First-principles data

DFT-r2SCAN predicts that a (001) thin film of In2Ni2Sr (film thickness ~10 Å, plane indexed on the ordered lattice, Tl replacing the outermost In atoms) has an electron work function of 4.0 eV.